Computed values

Q: What does rev-vdW-DF2 give for the band of the Si-O stretch of OH bonded to Si (mixed with the motion of the slab's own bonds; the lower in wavenumber of 2 such; one mode per cell) at the reacting site before the step O-H* + O-SiMe2(NMe2)* → (O)2SiMe2* + HNMe2 (earlier: SiMe2(NMe2)2 binds at O-H and loses NMe2 as HNMe2) on amorphous SiO2 with a surface OH density of 4.1 nm⁻² (supercell cross-section 1.5 nm²) (remark: one small patch, and a learned potential made the glass)?
A: The average length of the bonds undergoing the stretching vibration is 1.643 Å.